Cs₂Au₂Br₅Cl (Fmm2) (+3% biaxial strain in the (001) plane) was studied in DFT (PBE), where its a-axis lattice constant equals 11.46 Å, its b-axis lattice constant equals 12.11 Å, its cell length c equals 11.01 Å, its theoretical density equals 4.757 g/cc, its mean nearest-neighbour (NN) spacing equals 2.757 Å and its minimum distance from Cs to its nearest neighbors equals 4.008 Å.
A two-dimensional (2D) nanosheet of VReS₄ (-1% biaxial strain in its plane) was studied in BLYP, where its electron effective mass m* equals 0.57 m₀.